Computed values

Sb2FeGaO6 (R3)
functional: PET-OMat-S (machine-learned potential)
lowest ω_opt(Γ) (< 0 if imaginary): 45.65 1/cm